| compound | system | theory | remark | shortest lanthanum–fluorine distance [Å] | average bond vector change in regions remote from the dopants [Å] |
|---|---|---|---|---|---|
| free-standing (101) slab of tetragonal (P42/nmc) Hf0.5Zr0.5O2 with 6 cation layers | indexed on a 3.6 × 3.6 × 5.2 Å cell, Hf and Zr in alternate planes, bare, doped with 1 La for Hf and 1 F for O per 45 Å² cell, dopants in the outermost cation layer | r2SCAN+rVV10 | not checked against measurements; the doped film is only metastable | 3.61 | 0.01 |